Calculated properties

Calculations on Au5In5Sn2Bi3 (R3m) with DFT (PBEsol) yield a heat of formation of -0.14 eV atom⁻¹.